Simulation summary

At the PBE level, Y3Sc2Ge3 (space group P63/mcm, #193) shows a minimum plasma energy ħω_p over all directions of 1.59 eV, a highest Drude plasma frequency along any direction of 1.81 eV, an rms Fermi velocity of 1.97 10⁵ m/s, a ρλ product of 38.3 10⁻¹⁶ Ω m², a minimum ρλ over the transport axes of 29.4 10⁻¹⁶ Ω m² and a ρ_0λ along the worst transport axis of 45.2 10⁻¹⁶ Ω m². At the PBEsol level, KTcO3 (space group Pm-3m, #221) shows a minimum plasma energy ħω_p over all directions of 5.64 eV, a highest Drude plasma frequency along any direction of 5.64 eV, an rms Fermi velocity of 6.27 10⁵ m/s, a ρλ product of 9.7 10⁻¹⁶ Ω m², a minimum ρλ over the transport axes of 9.7 10⁻¹⁶ Ω m² and a ρ_0λ along the worst transport axis of 9.7 10⁻¹⁶ Ω m². According to PBEsol, Ta5Mo2B4C4 (space group Immm) has a minimum plasma energy ħω_p over all directions of 2.37 eV, a highest Drude plasma frequency along any direction of 5.11 eV, an rms Fermi velocity of 4.89 10⁵ m/s, a ρλ product of 14.3 10⁻¹⁶ Ω m², a minimum ρλ over the transport axes of 10.7 10⁻¹⁶ Ω m² and a ρ_0λ along the worst transport axis of 38.0 10⁻¹⁶ Ω m². According to r²SCAN+rVV10, PtPoTe (space group P-3m1, #164) has a minimum plasma energy ħω_p over all directions of 4.22 eV, a highest Drude plasma frequency along any direction of 4.63 eV, an rms Fermi velocity of 6.76 10⁵ m/s, a ρλ product of 17.7 10⁻¹⁶ Ω m², a minimum ρλ over the transport axes of 17.1 10⁻¹⁶ Ω m² and a ρ_0λ along the worst transport axis of 19.0 10⁻¹⁶ Ω m². According to r2SCAN, Nb2CoGa8 (space group P4/mmm, #123) has a minimum plasma energy ħω_p over all directions of 3.77 eV, a highest Drude plasma frequency along any direction of 5.28 eV, an rms Fermi velocity of 5.20 10⁵ m/s, a ρλ product of 11.7 10⁻¹⁶ Ω m², a minimum ρλ over the transport axes of 9.9 10⁻¹⁶ Ω m² and a ρ_0λ along the worst transport axis of 18.4 10⁻¹⁶ Ω m². According to r2SCAN, RhCuBe2 (space group P4/mmm, #123) has a minimum plasma energy ħω_p over all directions of 5.52 eV, a highest Drude plasma frequency along any direction of 7.21 eV, an rms Fermi velocity of 7.80 10⁵ m/s, a ρλ product of 9.4 10⁻¹⁶ Ω m², a minimum ρλ over the transport axes of 8.1 10⁻¹⁶ Ω m² and a ρ_0λ along the worst transport axis of 13.9 10⁻¹⁶ Ω m². According to r²SCAN+rVV10, lanthanum monobromide (LaBr) (space group P63/mmc, #194) has a minimum plasma energy ħω_p over all directions of 0.91 eV, a highest Drude plasma frequency along any direction of 4.13 eV, an rms Fermi velocity of 5.58 10⁵ m/s, a ρλ product of 25.1 10⁻¹⁶ Ω m², a minimum ρλ over the transport axes of 17.2 10⁻¹⁶ Ω m² and a ρ_0λ along the worst transport axis of 271.3 10⁻¹⁶ Ω m². At the r2SCAN level, K5Pd2As2 (space group Cmcm, #63) shows a minimum plasma energy ħω_p over all directions of 0.32 eV, a highest Drude plasma frequency along any direction of 2.46 eV, an rms Fermi velocity of 2.63 10⁵ m/s, a ρλ product of 70.6 10⁻¹⁶ Ω m², a minimum ρλ over the transport axes of 28.1 10⁻¹⁶ Ω m² and a ρ_0λ along the worst transport axis of 861.6 10⁻¹⁶ Ω m². According to r2SCAN, AuCu3-type YIn3 (space group Pm-3m, #221) has a minimum plasma energy ħω_p over all directions of 6.41 eV, a highest Drude plasma frequency along any direction of 6.41 eV, an rms Fermi velocity of 8.79 10⁵ m/s, a ρλ product of 11.4 10⁻¹⁶ Ω m², a minimum ρλ over the transport axes of 11.4 10⁻¹⁶ Ω m² and a ρ_0λ along the worst transport axis of 11.4 10⁻¹⁶ Ω m². At the r²SCAN+rVV10 level, AcCuSb2 (space group P4/nmm) shows a minimum plasma energy ħω_p over all directions of 1.24 eV, a highest Drude plasma frequency along any direction of 5.95 eV, an rms Fermi velocity of 8.11 10⁵ m/s, a ρλ product of 22.0 10⁻¹⁶ Ω m², a minimum ρλ over the transport axes of 15.7 10⁻¹⁶ Ω m² and a ρ_0λ along the worst transport axis of 109.6 10⁻¹⁶ Ω m². At the r²SCAN+rVV10 level, thorium monotelluride (ThTe) (space group P-6m2, #187) shows a minimum plasma energy ħω_p over all directions of 0.85 eV, a highest Drude plasma frequency along any direction of 1.79 eV, an rms Fermi velocity of 3.03 10⁵ m/s, a ρλ product of 68.1 10⁻¹⁶ Ω m², a minimum ρλ over the transport axes of 51.2 10⁻¹⁶ Ω m² and a ρ_0λ along the worst transport axis of 199.9 10⁻¹⁶ Ω m². According to PBE, TiVOs2 (space group Fm-3m) has a minimum plasma energy ħω_p over all directions of 4.34 eV, a highest Drude plasma frequency along any direction of 4.34 eV, an rms Fermi velocity of 3.30 10⁵ m/s, a ρλ product of 9.4 10⁻¹⁶ Ω m², a minimum ρλ over the transport axes of 9.4 10⁻¹⁶ Ω m² and a ρ_0λ along the worst transport axis of 9.4 10⁻¹⁶ Ω m². According to r²SCAN+rVV10, K2SbTe3 (space group P4/nmm, #129) has a minimum plasma energy ħω_p over all directions of 0.16 eV, a highest Drude plasma frequency along any direction of 8.33 eV, an rms Fermi velocity of 14.32 10⁵ m/s, a ρλ product of 16.9 10⁻¹⁶ Ω m², a minimum ρλ over the transport axes of 11.3 10⁻¹⁶ Ω m² and a majority-minus-minority spin polarisation of the current of 0.0 %. According to r2SCAN, YCoIn5 (space group P4/mmm, #123) has a minimum plasma energy ħω_p over all directions of 3.45 eV, a highest Drude plasma frequency along any direction of 4.77 eV, an rms Fermi velocity of 7.24 10⁵ m/s, a ρλ product of 19.2 10⁻¹⁶ Ω m², a minimum ρλ over the transport axes of 16.5 10⁻¹⁶ Ω m² and a ρ_0λ along the worst transport axis of 29.1 10⁻¹⁶ Ω m². According to r²SCAN+rVV10, Li8OF3 (space group R-3m, #166) has a minimum plasma energy ħω_p over all directions of 1.38 eV, a highest Drude plasma frequency along any direction of 4.72 eV, an rms Fermi velocity of 7.85 10⁵ m/s, a ρλ product of 25.1 10⁻¹⁶ Ω m², a minimum ρλ over the transport axes of 17.5 10⁻¹⁶ Ω m² and a ρ_0λ along the worst transport axis of 202.7 10⁻¹⁶ Ω m². At the PBEsol level, Ba3Pd2Bi2S (space group P63/mmc) shows a minimum plasma energy ħω_p over all directions of 0.20 eV, a highest Drude plasma frequency along any direction of 4.09 eV, an rms Fermi velocity of 4.79 10⁵ m/s, a ρλ product of 26.1 10⁻¹⁶ Ω m², a minimum ρλ over the transport axes of 17.5 10⁻¹⁶ Ω m² and a majority-minus-minority spin polarisation of the current of 0.0 %. At the r2SCAN level, LiMgHfH5 (space group P3m1, #156) shows a minimum plasma energy ħω_p over all directions of 0.37 eV, a highest Drude plasma frequency along any direction of 4.44 eV, an rms Fermi velocity of 7.44 10⁵ m/s, a ρλ product of 27.8 10⁻¹⁶ Ω m², a minimum ρλ over the transport axes of 18.6 10⁻¹⁶ Ω m² and a majority-minus-minority spin polarisation of the current of 0.0 %. According to PBE, ScZr3Cd4 (space group Im-3m, #229) has a minimum plasma energy ħω_p over all directions of 2.66 eV, a highest Drude plasma frequency along any direction of 2.66 eV, an rms Fermi velocity of 2.52 10⁵ m/s, a ρλ product of 19.3 10⁻¹⁶ Ω m², a minimum ρλ over the transport axes of 19.3 10⁻¹⁶ Ω m² and a ρ_0λ along the worst transport axis of 19.3 10⁻¹⁶ Ω m². At the PBEsol level, AcCuBi2 (space group P4/nmm, #129) shows a minimum plasma energy ħω_p over all directions of 2.15 eV, a highest Drude plasma frequency along any direction of 5.89 eV, an rms Fermi velocity of 9.64 10⁵ m/s, a ρλ product of 21.2 10⁻¹⁶ Ω m², a minimum ρλ over the transport axes of 15.7 10⁻¹⁶ Ω m² and a ρ_0λ along the worst transport axis of 70.5 10⁻¹⁶ Ω m². At the r2SCAN level, LiNi2P2 (space group I4/mmm, #139) shows a minimum plasma energy ħω_p over all directions of 4.42 eV, a highest Drude plasma frequency along any direction of 4.55 eV, an rms Fermi velocity of 4.52 10⁵ m/s, a ρλ product of 11.3 10⁻¹⁶ Ω m², a minimum ρλ over the transport axes of 11.0 10⁻¹⁶ Ω m² and a ρ_0λ along the worst transport axis of 12.0 10⁻¹⁶ Ω m². At the r2SCAN level, antiperovskite Sc3AlC (space group Pm-3m, #221) shows a minimum plasma energy ħω_p over all directions of 0.88 eV, a highest Drude plasma frequency along any direction of 0.88 eV, an rms Fermi velocity of 2.45 10⁵ m/s, a ρλ product of 163.2 10⁻¹⁶ Ω m², a minimum ρλ over the transport axes of 163.2 10⁻¹⁶ Ω m² and a ρ_0λ along the worst transport axis of 163.2 10⁻¹⁶ Ω m². At the r2SCAN level, Cu4Se3S (space group P-43m, #215) shows a minimum plasma energy ħω_p over all directions of 4.90 eV, a highest Drude plasma frequency along any direction of 4.90 eV, an rms Fermi velocity of 4.73 10⁵ m/s, a ρλ product of 10.8 10⁻¹⁶ Ω m², a minimum ρλ over the transport axes of 10.8 10⁻¹⁶ Ω m² and a ρ_0λ along the worst transport axis of 10.8 10⁻¹⁶ Ω m². According to PBE, V2Ni2Al (space group I4/mmm, #139) has a minimum plasma energy ħω_p over all directions of 2.89 eV, a highest Drude plasma frequency along any direction of 3.76 eV, an rms Fermi velocity of 2.16 10⁵ m/s, a ρλ product of 10.7 10⁻¹⁶ Ω m², a minimum ρλ over the transport axes of 8.8 10⁻¹⁶ Ω m² and a ρ_0λ along the worst transport axis of 19.0 10⁻¹⁶ Ω m². At the PBE level, SrInSn (space group P63mc, #186) shows a minimum plasma energy ħω_p over all directions of 2.22 eV, a highest Drude plasma frequency along any direction of 4.68 eV, an rms Fermi velocity of 6.93 10⁵ m/s, a ρλ product of 32.5 10⁻¹⁶ Ω m², a minimum ρλ over the transport axes of 16.2 10⁻¹⁶ Ω m² and a ρ_0λ along the worst transport axis of 65.1 10⁻¹⁶ Ω m². According to r2SCAN, LaRuP (space group Pnma, #62) has a minimum plasma energy ħω_p over all directions of 1.88 eV, a highest Drude plasma frequency along any direction of 2.64 eV, an rms Fermi velocity of 2.46 10⁵ m/s, a ρλ product of 30.5 10⁻¹⁶ Ω m², a minimum ρλ over the transport axes of 23.9 10⁻¹⁶ Ω m² and a ρ_0λ along the worst transport axis of 37.6 10⁻¹⁶ Ω m². At the r2SCAN level, KSr2Ni3N3 (space group Pmmm) shows a minimum plasma energy ħω_p over all directions of 0.65 eV, a highest Drude plasma frequency along any direction of 7.77 eV, an rms Fermi velocity of 6.25 10⁵ m/s, a ρλ product of 14.8 10⁻¹⁶ Ω m², a minimum ρλ over the transport axes of 5.1 10⁻¹⁶ Ω m² and a ρ_0λ along the worst transport axis of 715.3 10⁻¹⁶ Ω m². At the PBEsol level, Y3Rh2Ge3 (space group Cmcm) shows a minimum plasma energy ħω_p over all directions of 2.11 eV, a highest Drude plasma frequency along any direction of 3.67 eV, an rms Fermi velocity of 3.70 10⁵ m/s, a ρλ product of 25.0 10⁻¹⁶ Ω m², a minimum ρλ over the transport axes of 17.2 10⁻¹⁶ Ω m² and a ρ_0λ along the worst transport axis of 36.7 10⁻¹⁶ Ω m². At the r2SCAN level, BaTiSe3 (space group P63/mmc) shows a minimum plasma energy ħω_p over all directions of 0.92 eV, a highest Drude plasma frequency along any direction of 1.58 eV, an rms Fermi velocity of 2.77 10⁵ m/s, a ρλ product of 107.3 10⁻¹⁶ Ω m², a minimum ρλ over the transport axes of 62.5 10⁻¹⁶ Ω m² and a ρ_0λ along the worst transport axis of 167.1 10⁻¹⁶ Ω m². At the r2SCAN level, AuTh2ON (space group I-4m2, #119) shows a minimum plasma energy ħω_p over all directions of 2.39 eV, a highest Drude plasma frequency along any direction of 4.29 eV, an rms Fermi velocity of 4.35 10⁵ m/s, a ρλ product of 16.3 10⁻¹⁶ Ω m², a minimum ρλ over the transport axes of 12.8 10⁻¹⁶ Ω m² and a ρ_0λ along the worst transport axis of 36.1 10⁻¹⁶ Ω m². According to PBEsol, TiNi3P2 (space group Pmn21, #31) has a minimum plasma energy ħω_p over all directions of 2.43 eV, a highest Drude plasma frequency along any direction of 3.12 eV, an rms Fermi velocity of 2.15 10⁵ m/s, a ρλ product of 14.1 10⁻¹⁶ Ω m², a minimum ρλ over the transport axes of 12.7 10⁻¹⁶ Ω m² and a ρ_0λ along the worst transport axis of 18.1 10⁻¹⁶ Ω m². At the r2SCAN level, ScNi (space group Cmcm, #63) shows a minimum plasma energy ħω_p over all directions of 3.21 eV, a highest Drude plasma frequency along any direction of 5.76 eV, an rms Fermi velocity of 4.40 10⁵ m/s, a ρλ product of 10.1 10⁻¹⁶ Ω m², a minimum ρλ over the transport axes of 7.3 10⁻¹⁶ Ω m² and a ρ_0λ along the worst transport axis of 22.4 10⁻¹⁶ Ω m².